Simulation summary

When a C atom (in C12H10Mo; bonded to H and 2 C, and to 2 Ru of the surface) of reacted Mo(C6H6)2 (split into C12H10Mo (on Ru) and 2 × H (on Ru)) on bare (0001)-oriented ruthenium surface (coverage 0.99 × 10¹⁴ cm⁻²) is calculated with r2SCAN on r2SCAN+rVV10 geometries (remark: other products may be lower), the Bader charge of C (ground state) is -0.26 e, the Bader charge of C (with the core hole, counting its charge) is -1.17 e and the adsorbate's gain of Bader electrons with the core hole (which overstates the charge transfer) is 0.93.
When an O atom (bonded to 2 In and 2 Ga; 2.94 Å from the defect) at an O vacancy holding two H (charge 0; as two H on metals; the missing O was bonded to 3 In and 1 Zn; nearest metals In at 2.1 Å, In at 2.3 Å, Zn at 2.3 Å, In at 2.4 Å and Zn at 2.9 Å) in InGaZnO4 with an amorphous structure is calculated with DFT-r2SCAN (remark: such values missed their lab check; a learned potential made the glass; includes a lasting rearrangement of the glass), the quadrupole coupling C_Q of ¹⁷O is 2.04 MHz and the field-gradient asymmetry η is 0.62.
When the N_O defect in a-In-Zn-O (In/Zn = 5/1) (charge +1, as N bonded to an O, with O bonded to Zn at 1.90 Å, In at 2.31 Å, and N bonded to In at 2.19 Å, In at 2.23 Å, In at 2.24 Å) is calculated with DFT-r2SCAN (remark: a learned potential made the glass; the holes would rather be in the valence band), the O-N bond length is 1.485 Å, the highest harmonic wavenumber of the defect's atoms, with the host held is 787 cm-1, the Bader charge of that O is -0.89 e and the Bader charge of that N is -0.80 e.
When Br in place of one Mo atom in the top plane of the stepped Mo(321) surface (Br relaxes off the site) is calculated with RPBE on rescaled rev-vdW-DF2 geometries (remark: the same calculation in rev-vdW-DF2 missed its lab check on pure metals), the substitution energy (Br taken from gaseous HBr minus ½ H2, Mo returned to solid Mo) is -1.78 eV and the segregation energy (from the like site 4.0 Å deep, negative if this site is favored) is -6.02 eV.
When the reaction N-H* + MoCl5 → N-MoCl4* + HCl at a full inhibitor layer of pinacolborane (bound by HBpin + H* → BC6H12O2* + H2; 1.7 per nm²), less one molecule per cell, on a-Si3N4 with an areal density of 4.3 per nm² for NH2 and 4.3 per nm² for NH (1.16 nm² periodic slab, gas held at 10 Pa) is calculated with transition-state theory on r2SCAN+rVV10 (remark: not checked against measurements; its edge-sharing tetrahedra may be unusually reactive; one patch of a glass that a learned potential made; the slab has a lower form; with estimated vibrations), the Arrhenius activation energy of the reaction from the adsorbed state (400 °C) is 0.63 eV, the log10 of the prefactor of the reaction from the adsorbed state in s⁻¹ (400 °C) is 13.2, the log10 of the rate constant of the reaction from the adsorbed state in s⁻¹ (400 °C) is 8.5, the log10 of the reverse rate constant in s⁻¹ (400 °C) is 10.0 and the log10 of the reaction probability per collision (400 °C) is -0.1.
We ran ωB97M-V//ωB97X-D3(BJ) on gaseous SiMe(OH)2 (name: dihydroxo(methyl)silicon) and found that its change in the cation's energy on relaxing from the neutral's geometry is -1.38 eV and its change in the anion's energy on relaxing from the neutral's geometry is -0.60 eV.
We ran ωB97X-D3(BJ) on the product complex of the gas-phase ligand exchange TiCpCl3 + Al(CH3)3 → Ti(CH3)CpCl2 + Al(CH3)2Cl (singlet) and found that its Ti-Cl distance (bond that the reaction breaks) is 2.56 Å, its Ti-Cl Mayer bond order (bond that the reaction breaks) is 0.56, its Al-C distance (bond that the reaction breaks) is 4.34 Å, its Al-C Mayer bond order (bond that the reaction breaks) is 0.00, its Ti-C distance (bond that the reaction forms) is 2.09 Å and its Ti-C Mayer bond order (bond that the reaction forms) is 1.18.
We ran HSE06 on r2SCAN geometries on a Ga atom (neighbours O at 1.83, 1.87 and 1.90 Å; H at 1.55 Å; nearest metal Ga at 3.16 Å; 1.55 Å from the defect) at an O vacancy holding two H (charge 0; as two H on metals; the missing O was bonded to 1 In, 2 Ga and 1 Zn; nearest metals Ga at 1.8 Å, Ga at 2.1 Å, In at 2.1 Å, Zn at 2.6 Å and Zn at 3.6 Å) in amorphous 1:2:1 indium-gallium-zinc oxide (remark: such values missed their lab check; a learned potential made the glass) and found that its quadrupole coupling C_Q of ⁷¹Ga is -22.1 MHz and its field-gradient asymmetry η is 0.21.
When an H atom (of a hydroxyl; nearest O at 0.971 and 1.92 Å; its O has Zn at 1.90 Å (which has 4 O), In at 2.34 Å (4 O)) at interstitial H (charge -1; as a hydroxyl; nearest metals Zn at 2.3 Å, Zn at 2.4 Å, In at 2.7 Å, In at 2.7 Å and In at 3.1 Å) in amorphous 5:1:6 indium-gallium-zinc oxide is calculated with LAK on r2SCAN geometries (remark: such values missed their lab check, which had only other elements; a learned potential made the glass; metals trap two of the electrons, and in HSE06 such forms are almost never as stable as charge +1; includes a lasting rearrangement of the glass), the quadrupole coupling C_Q of ²H is 0.274 MHz and the field-gradient asymmetry η is 0.07.
When the reaction O(surface) + 2 HCl(g) → 2 Cl(surface) + H2O(g) on α-Al2O3(0001) (initially bare) after replacement of 2.9 O/nm² with 2 Cl per O (1.37 nm² supercell) is calculated with rev-vdW-DF2//r2SCAN+rVV10 (remark: not checked against measurements), the mean reaction energy (from zero up to this coverage) is -1.46 eV and the mean reaction energy (from 0.7 per nm² up to this coverage) is -1.38 eV.
When glide on (111) with slip vector 1/6[11-2] in Ag (silver) [Fm-3m, #225] (2% biaxial compressive strain in the plane) is calculated with DFT-r2SCAN, the slip vector length is 1.642 Å.
When a free pair of neutral zinc and xenon atoms (lowest-energy electronic solution found, vs. two non-interacting atoms) is calculated with scalar-relativistic Hartree-Fock (remark: not checked against measurements), the interaction energy (0.3 Å apart) is 9722.6 eV, the interaction energy (0.35 Å apart) is 6555.0 eV, the interaction energy (0.4 Å apart) is 4621.1 eV, the interaction energy (0.45 Å apart) is 3257.4 eV, the interaction energy (0.5 Å apart) is 2334.9 eV and the interaction energy (0.6 Å apart) is 1299.7 eV.
We ran RPBE ΔSCF on r2SCAN+rVV10 geometries on a Co atom (in C10H8Co; bonded to 10 C, and to Co of the surface) of reacted CoCp2 (split into C10H8Co (on Co) and 2 × H (on Co)) on bare Co(0001) (coverage 1.19 per nm²) (remark: its lab check passed, but had no case like this; its calibration, in a metal, may not carry over; other products may be lower; less sure for a transition metal in a compound) and found that its core-level Co 2p3/2 binding energy (from the Fermi level, calibrated to one measured line) is 779.48 eV.
When a C atom (bonded to 3 H and N; one of 3 alike) of gaseous (tert-butylimido)tris(ethylmethylamido)tantalum (Ta(NtBu)(NEtMe)3) (isolated molecule) is calculated with HSE06 ΔSCF on r2SCAN+rVV10 geometries (remark: its lab check passed, but lacked some of these elements), the core-level C 1s binding energy (from the vacuum level, calibrated to one measured line) is 290.89 eV and the core-level C 1s binding-energy shift (relative to C bonded to 4 H in gaseous CH4) is 0.05 eV.
When a Zn atom (neighbours O at 1.82, 1.91 and 2.13 Å; nearest metal Ga at 2.73 Å; 1.85 Å from the defect) at an O vacancy (charge +1; the missing O was bonded to 1 In and 3 Zn; nearest metals Zn at 1.9 Å, In at 1.9 Å, Zn at 2.3 Å, Zn at 2.5 Å and Zn at 3.5 Å) in amorphous 1:1:2 indium-gallium-zinc oxide is calculated with HSE06 on r2SCAN geometries (remark: a learned potential made the glass; this form is never the stable one in HSE06), the net s spin on the atom (in its PAW sphere) is 0.017 electrons, the net p spin on the atom (in its PAW sphere) is 0.037 electrons and the net d spin on the atom (in its PAW sphere) is 0.022 electrons.
We ran LC-ωPBE-D3(BJ)/SMD//B3LYP-D4 on the aqueous cleavage of the Ga-P bond of Ga(OH)2(H2O)-PH2 (a cluster model of GaP) by HF (2 further explicit waters, etchant at 1 mol/L, a path on which the metal first binds the new group) (remark: this method missed its lab check; the change with temperature is unreliable; the metal has fewer neighbors than in many solids, so may react far more easily than its film; the metal may hold too few waters; ωB97M-V's barriers on metals are below measured ones) and found that its log10 of the Eyring rate per bond in s⁻¹ (80 °C, 1 mol/L of etchant) is 4.8.